diamond cubic Si (Fd-3m), As on Si's site next to interstitial O, charge +1, Cs symmetry | RPBE at r2SCAN's lattice | mean distance from O to 2 Si neighbours (for the defect's O, 64-site cell, one k-point): 1.634 Å